DFT results

Q: What does HSE06 give for Mg on Al's site next to Si on Al's site in wurtzite AlN (space group P63mc) (charge +1, spin 1/2, about C1 symmetry, nucleus: Al with 4 N at 1.89 to 1.90 Å, 2.87 Å from the atom with the most spin) (remark: the sign means little, as η is near 1)?
A: The quadrupole coupling constant CQ(²⁷Al) is 1.06 MHz and the quadrupolar asymmetry parameter ηQ is 0.99.

Task: estimate the r²SCAN on HSE06 geometries result for Os_{Al} in alpha-aluminium oxide (space group R3̄c) (charge +1, spin 1, about C1 symmetry, nucleus: Al with 6 O at 1.85 to 1.97 Å, 3.3 Å from the atom with the most spin) (remark: not fully relaxed).
Answer: quadrupole coupling constant CQ(²⁷Al) -1.33 MHz and local spin population from Voronoi analysis 0.006 electrons